Computed values

Compound & Symmetry & Functional & Shear modulus G [GPa] & Modulus of elasticity in tension [GPa] \\
\hline
delafossite AgRhO$_2$ & R$\bar{3}$m & r²SCAN & 39 & 109 \\
TaW$_2$Al & P4/nmm & r²SCAN & 84 & 223 \\
Pa$_2$SnO$_6$ & Cmcm & r²SCAN & 26 & 67 \\
Cd$_{29}$In$_2$Se$_{24}$S$_8$ & P$\bar{4}$2m & r2SCAN+rVV10 & 14 & 39 \\
ThCuAsO & P4/nmm & r²SCAN & 69 & 177 \\
LiTl$_5$Ag$_4$S$_{10}$ & I$\bar{4}$ & r2SCAN+rVV10 & 12 & 34 \\
Lu$_6$V$_5$SiO$_{24}$ & I$\bar{4}$m2 & r2SCAN+U & 57 & 153 \\
La$_4$MgFe$_2$O$_{12}$ & R$\bar{3}$ & r2SCAN+U & 62 & 162 \\
Hf$_5$Ti$_2$N$_8$ & Cmcm & r²SCAN & 156 & 391 \\
Cs$_2$La$_6$Au$_3$Te$_{12}$ & Cmcm & r²SCAN & 12 & 31 \\
CrNbMo2O10 & P4/n & r2SCAN+U & 59 & 130 \\
Y2GeTe4 & R-3m & r2SCAN+rVV10 & 19 & 47 \\
SrSc$_2$O$_4$ & Fd$\bar{3}$m & r²SCAN & 40 & 110 \\
Li$_2$GeSe$_3$ & Cmc2$_1$ & r2SCAN+rVV10 & 13 & 35 \\
Y$_3$NiSi$_3$ & Imm2 & r²SCAN & 57 & 142 \\
AlAsO$_4$ & P3$_1$21 & r²SCAN & 27 & 64 \\
ZnGa$_2$AlGeN$_5$ & P1 & r²SCAN & 110 & 278 \\
La$_2$Pt$_2$O$_7$ & Fd$\bar{3}$m & PBEsol & 74 & 198 \\
Zn$_2$Ti$_3$O$_8$ & P2$_1$/c & r²SCAN & 93 & 245 \\
AgAlF$_6$ & R$\bar{3}$ & r²SCAN & 38 & 91 \\
Hf$_8$Zr$_8$C$_{12}$F$_9$ & P$\bar{3}$m1 & r²SCAN & 85 & 213 \\
Sr2HfZrO6 & P21/c & r²SCAN & 93 & 234 \\
K$_{19}$InSn(CN$_2$)$_{11}$ & P1 & r2SCAN+rVV10 & 10 & 27 \\
Ni$_7$Si$_2$ & P$\bar{3}$1m & r²SCAN & 116 & 300 \\